{"formula": "Ge in Si(001) (strain +3.5%, Δμ_Cl = −0.04 eV)", "xc": "r2SCAN", "E_surf [J/m2]": 0.419, "clearing threshold in Δμ [eV]": -1.02, "margin to a phase boundary [eV]": 0.96, "energy of the segregated relative to the unsegregated state [eV]": -0.0371}